First-principles data

Q: What does DFT-LDA give for Gd-doped wurtzite Ga₀.₇₅Sc₀.₂₅N with Gd on 16.7% of cation sites (stress-free, one quasi-random Ga28Sc12Gd8N48 cell) (remark: not checked against measurements)?
A: The electromechanical coupling factor kt² is 15.7 %.

Task: estimate the r²SCAN result for wurtzite AlN with Li on 4.17% of the cation sites and Ta on 4.17% of the cation sites (stress-free, one quasi-random Al44Li2Ta2N48 cell) (remark: the same calculation in r2SCAN+rVV10 missed its lab check).
Answer: electromechanical coupling factor kt² 8.8 %

Q: What does r²SCAN+rVV10 give for La-doped wurtzite GaN with La on 8.33% of cation sites ((0001) film at +3% biaxial strain, one quasi-random Ga44La4N48 cell) (remark: not checked against measurements)?
A: The electromechanical coupling factor kt² is 4.7 %.

Task: estimate the r²SCAN+rVV10 result for wurtzite GaN with Sr on 12.5% of the cation sites and Ti on 12.5% of the cation sites (stress-free, one quasi-random Ga36Sr6Ti6N48 cell) (remark: not checked against measurements).
Answer: electromechanical coupling factor kt² 2.3 %

Task: estimate the GGA-PBEsol result for Lu-doped wurtzite Ga₀.₇₅Sc₀.₂₅N with Lu on 2.08% of cation sites (stress-free, one quasi-random Ga35Sc12LuN48 cell) (remark: not checked against measurements).
Answer: electromechanical coupling factor kt² 7.5 %

Q: What does GGA-PBEsol give for wurtzite GaN with Li on 2.08% of the cation sites and Hf on 4.17% of the cation sites (stress-free, one quasi-random Ga45Hf2LiN48 cell) (remark: not checked against measurements)?
A: The electromechanical coupling factor kt² is 2.1 %.

Task: estimate the r²SCAN+rVV10 result for Mg-doped wurtzite ZnO with Mg on 16.7% of cation sites ((0001) film at +3% biaxial strain, one quasi-random Zn40Mg8O48 cell) (remark: not checked against measurements).
Answer: electromechanical coupling factor kt² 24.8 %

Q: What does HSE give for Mg-doped wurtzite Al₀.₇₅Sc₀.₂₅N with 12.5% cation substitution and compensating N vacancies on 4.17% of N sites (stress-free, one quasi-random Al30Sc12Mg6N46 cell) (remark: the same calculation in r2SCAN+rVV10 missed its lab check)?
A: The electromechanical coupling factor kt² is 23.1 %.

Task: estimate the r²SCAN+rVV10 result for Y-doped wurtzite AlN with Y on 33.3% of cation sites ((0001) film at +2% biaxial strain, one quasi-random Al32Y16N48 cell) (remark: this method missed its lab check).
Answer: electromechanical coupling factor kt² 17.2 %

Task: estimate the GGA-PBEsol result for Ga-doped wurtzite Al₀.₇₅Sc₀.₂₅N with Ga on 16.7% of cation sites ((0001) film at +3% biaxial strain, one quasi-random Al28Sc12Ga8N48 cell) (remark: the same calculation in r2SCAN+rVV10 missed its lab check).
Answer: electromechanical coupling factor kt² 29.4 %

Task: estimate the DFT-LDA result for Ca-Ta co-doped wurtzite AlN with 8.33% Ca and 4.17% Ta on the cation sites (stress-free, one quasi-random Al42Ca4Ta2N48 cell) (remark: the same calculation in r2SCAN+rVV10 missed its lab check).
Answer: electromechanical coupling factor kt² 11.2 %

Task: estimate the r²SCAN+rVV10 result for B-doped wurtzite Al₀.₆₇Sc₀.₃₃N with B on 16.7% of cation sites ((0001) film at -3% biaxial strain, one quasi-random Al24Sc16B8N48 cell) (remark: this method missed its lab check).
Answer: electromechanical coupling factor kt² 4.9 %

Task: estimate the r²SCAN result for wurtzite GaN with Gd on 8.33% of the cation sites ((0001) film at -2% biaxial strain, one quasi-random Ga44Gd4N48 cell) (remark: not checked against measurements).
Answer: electromechanical coupling factor kt² 1.1 %

Q: What does DFT-LDA give for Li-Al co-doped wurtzite ZnO with 16.7% Li and 16.7% Al on the cation sites (stress-free, one quasi-random Zn32Li8Al8O48 cell) (remark: not checked against measurements)?
A: The electromechanical coupling factor kt² is 10.4 %.

Task: estimate the DFT-LDA result for Ca-Hf co-doped wurtzite GaN with 8.33% Ca and 8.33% Hf on the cation sites ((0001) film at 0% biaxial strain, one quasi-random Ga40Ca4Hf4N48 cell) (remark: not checked against measurements).
Answer: electromechanical coupling factor kt² 4.0 %

Task: estimate the DFT-LDA result for Dy-doped wurtzite GaN with Dy on 4.17% of cation sites (stress-free, one quasi-random Ga46Dy2N48 cell) (remark: not checked against measurements).
Answer: electromechanical coupling factor kt² 2.2 %

Task: estimate the DFT-LDA result for wurtzite GaN with Y on 8.33% of the cation sites ((0001) film at +1% biaxial strain, one quasi-random Ga44Y4N48 cell) (remark: not checked against measurements).
Answer: electromechanical coupling factor kt² 5.0 %

Q: What does HSE give for Zn-doped wurtzite BeO with Zn on 41.7% of cation sites (stress-free, one quasi-random Be28Zn20O48 cell) (remark: not checked against measurements)?
A: The electromechanical coupling factor kt² is 2.5 %.

Q: What does r²SCAN give for Be-Ge co-doped wurtzite GaN with 8.33% Be and 8.33% Ge on the cation sites (stress-free, one quasi-random Ga40Be4Ge4N48 cell) (remark: not checked against measurements)?
A: The electromechanical coupling factor kt² is 0.9 %.

Task: estimate the DFT-LDA result for In-doped wurtzite GaN with In on 8.33% of cation sites (stress-free, one quasi-random Ga44In4N48 cell) (remark: not checked against measurements).
Answer: electromechanical coupling factor kt² 1.9 %

Q: What does r²SCAN give for wurtzite Al₀.₆₇Sc₀.₃₃N with hafnium substituted on 12.5% of cation sites and a compensating cation-vacancy concentration of 4.17% of cation sites (stress-free, one quasi-random Al24Sc16Hf6N48 cell) (remark: the same calculation in r2SCAN+rVV10 missed its lab check; functionals disagree widely)?
A: The electromechanical coupling factor kt² is 27.4 %.

Task: estimate the GGA-PBEsol result for nonstoichiometric wurtzite-type ZnO in which 6.25% of the oxygen positions are left empty and uncompensated (stress-free, Zn48O45 cell) (remark: not checked against measurements).
Answer: electromechanical coupling factor kt² 5.9 %

Q: What does GGA-PBEsol give for Mg-doped wurtzite ZnO with Mg on 66.7% of cation sites ((0001) film at -2% biaxial strain, one quasi-random Mg32Zn16O48 cell) (remark: not checked against measurements)?
A: The electromechanical coupling factor kt² is 10.5 %.

Q: What does GGA-PBEsol give for Y-doped wurtzite Al₀.₇₅Sc₀.₂₅N with Y on 12.5% of cation sites (stress-free, one quasi-random Al30Sc12Y6N48 cell) (remark: the same calculation in r2SCAN+rVV10 missed its lab check)?
A: The electromechanical coupling factor kt² is 23.4 %.